MgGeO2 (P4/nmm); LDA; atomic volume 12.7 Å3/atom